time-dependent r2SCAN gives Ir2Ru in Pnma, No. 62 a TDDFT principal electron energy-loss peak position of 33.5 eV.
time-dependent r2SCAN predicts that AlBS3 in P63 has a TDDFT principal electron energy-loss peak position of 18.4 eV.
time-dependent r2SCAN gives CoMn2B2 in Cmmm, No. 65 a TDDFT principal electron energy-loss peak position of 24.6 eV.
time-dependent r2SCAN predicts that Re2OsIr in P-6m2 has a TDDFT principal electron energy-loss peak position of 30.2 eV.
time-dependent LDA predicts that Th4CHS in Imma, No. 74 has a TDDFT principal electron energy-loss peak position of 28.7 eV.
time-dependent r2SCAN gives Ir2Sr2O7 in Fd-3m, No. 227 a TDDFT principal electron energy-loss peak position of 32.7 eV.
time-dependent r2SCAN predicts that chalcopyrite beryllium silicon nitride has a TDDFT principal electron energy-loss peak position of 24.7 eV.
time-dependent r2SCAN predicts that silicon phosphide (SiP) in I4/m, No. 87 has a TDDFT principal electron energy-loss peak position of 17.9 eV.
time-dependent r2SCAN gives Be2Si8C9 in P-4m2, No. 115 a TDDFT principal electron energy-loss peak position of 22.6 eV.
time-dependent r2SCAN gives WScC2 in R-3m, No. 166 a TDDFT principal electron energy-loss peak position of 23.5 eV.
time-dependent r2SCAN gives Be2SiC2 in P42/nmc, No. 137 a TDDFT principal electron energy-loss peak position of 22.8 eV.
time-dependent LDA predicts that Ru7LiN in Imm2, No. 44 has a TDDFT principal electron energy-loss peak position of 30.1 eV.
time-dependent r2SCAN gives V5P9 in Cm, No. 8 a TDDFT principal electron energy-loss peak position of 22.1 eV.
time-dependent LDA predicts that Ir2W5B14 in Cmcm, No. 63 has a TDDFT principal electron energy-loss peak position of 26.3 eV.
time-dependent LDA predicts that RuRe2B6 in Cmcm, No. 63 has a TDDFT principal electron energy-loss peak position of 27.9 eV.
time-dependent LDA predicts that IrWB4 in P-6m2, No. 187 has a TDDFT principal electron energy-loss peak position of 27.0 eV.
time-dependent LDA predicts that Al5LiS8 in P-4, No. 81 has a TDDFT principal electron energy-loss peak position of 18.4 eV.